First-principles data

At the PBEsol on HSE06 geometries level, Ru_Si in 3C-silicon carbide (F-43m) (3C polytype, charge +1, spin 1/2, about D2d symmetry, nucleus: Si with 4 C at 1.88 to 1.89 Å, 5.35 Å from the atom with the most spin, mean of 4 alike) (remark: the isotropic part lacks core polarization) shows a ²⁹Si isotropic hyperfine coupling constant of -0.96 MHz and an anisotropic ²⁹Si hyperfine constant b (A∥ = a + 2b) of -0.39 MHz.
At the DD-PBE0 on HSE06 geometries level, the Bi_Si–Au_Si complex in silicon (charge -1, spin 1/2, about C1 symmetry, nucleus: Si with 4 Si at 2.32 to 2.36 Å, 6.08 Å from the atom with the most spin) (remark: the isotropic part lacks core polarization) shows a ²⁹Si isotropic hyperfine coupling constant of -19.9 MHz and an anisotropic ²⁹Si hyperfine constant b (A∥ = a + 2b) of -2.81 MHz.
According to DFT-HSE06, Ag_i in β-silicon nitride (charge -2, spin 1/2, about Cs symmetry, nucleus: Si with 4 N at 1.80 to 1.92 Å and 1 Si at 2.37 Å, with the most spin, mean of 2 alike) (remark: this charge is never the stable one; the isotropic part lacks core polarization) has a ²⁹Si isotropic hyperfine coupling constant of -148 MHz and an anisotropic ²⁹Si hyperfine constant b (A∥ = a + 2b) of -22.5 MHz.